First-principles data

VGaO4 in #152 by r2SCAN+U => B0 16 GPa
Ba3RaO4 in #221 by LDA => B0 83 GPa
Mn3In3TiSbO12 in R3 by r2SCAN+U => B0 175 GPa
Au3PtK2 in #166 by r2SCAN => B0 78 GPa
Al2BeO4 in #227 by r2SCAN => B0 226 GPa; vs measured: Al2BeO4 (olivine, Pnma): bulk modulus 242 GPa (single crystal, 300 K, isothermal, K' fixed at 4, natural sample, high-pressure X-ray diffraction)
Hf11Al3B16 in P-6m2 by r2SCAN => B0 200 GPa
InCs6As3 in #11 by r2SCAN+rVV10 => B0 18 GPa
langbeinite-type Rb2Ni2S3O12 by r2SCAN+U => B0 69 GPa
AlNb8Sb5 in #97 by r2SCAN => B0 129 GPa
Sr4GeTe2 in #9 by r2SCAN+rVV10 => B0 34 GPa
Li3YN2 in Ia-3 by r2SCAN => B0 86 GPa
W4Sc9O26 in #12 by r2SCAN+U => B0 172 GPa
B5As3S3 in #33 by r2SCAN+rVV10 => B0 113 GPa
Hf9Si8N16 in #157 by r2SCAN => B0 173 GPa
Heusler ScPd2Sn in Fm-3m by r2SCAN => B0 137 GPa
ScNiP in Pnma by r2SCAN => B0 158 GPa
Rb4Y2ZnHfO8 in Cmce by r2SCAN+rVV10 => B0 91 GPa
InP in #205 by PBEsol => B0 65 GPa; vs measured: InP (zincblende, F-43m): bulk modulus 71.1 GPa (ultrasonic)
TiS3 in #11 by r2SCAN+rVV10 => B0 44 GPa
Cs8Sn7TeI8O48 in P3 by r2SCAN => B0 49 GPa
cubic NbBaO3 by r2SCAN => B0 185 GPa
AgZrHfH3 in #129 by r2SCAN => B0 137 GPa
Bi4RhNi in #10 by r2SCAN+rVV10 => B0 89 GPa
Co2Mo2W3Sc4Li2Na in #123 by r2SCAN => B0 58 GPa